Calculated properties

hexagonal Li<sub>6</sub>AsI<sub>3</sub> [P6<sub>3</sub>mc, #186] by HSE06 -> calculated least direct gap 2.70 eV
rhombohedral KCaCrF<sub>6</sub> [R3, #146] by r²SCAN+U -> calculated least direct gap 4.31 eV
monoclinic PtI<sub>3</sub>Cl [Cc, #9] by r²SCAN+rVV10 -> calculated least direct gap 0.77 eV
vaterite-type lutetium borate [C2/c, #15] by PBE0 -> calculated least direct gap 8.20 eV, density 7.41 g/cm³, energy above competing phases -55 meV/atom [experimental value: LuBO3 (phase not stated): density = 6.9 g/cm³]
cubic perovskite cesium calcium hydride by r²SCANh -> calculated least direct gap 4.32 eV, density 3.00 g/cm³, energy above competing phases 5 meV/atom
elpasolite Cs<sub>2</sub>NaScBr<sub>6</sub> by HSE06 -> calculated least direct gap 4.54 eV
NaBaPtH5 [Pmmm] by HSE06 -> calculated least direct gap 1.58 eV, density 5.09 g/cm³
hexagonal KLiPt [P6<sub>3</sub>/mmc, #194] by HSE06 -> calculated least direct gap 1.08 eV